Calculated properties

clean (111) facet of Cu, reaction [C2H3O2]* + Hf(MeCp)2Me(OMe) → Me* + [C2H3O2]Hf(MeCp)2(OMe)* (Hf(MeCp)2Me(OMe) = methoxo(methyl)bis(methylcyclopentadienyl)hafnium) at a full inhibitor layer of acetic acid (bound by AcOH → C2H3O2* + ½ H2; 6.7 per nm²), lateral cell area 1.48 nm², under 10 Pa of gas; transition-state theory on rev-vdW-DF2//r2SCAN+rVV10 (remark: not checked against measurements; a higher saddle may lie on the way; a product has no bond to the surface, and might desorb; an unconfirmed saddle; with estimated vibrations); lg(r_net / s⁻¹) per site, competing pathways excluded, T = 150 °C -29.5; lg(r_net / s⁻¹) per site, competing pathways excluded, T = 250 °C -24.5; lg(r_net / s⁻¹) per site, competing pathways excluded, T = 350 °C -21.1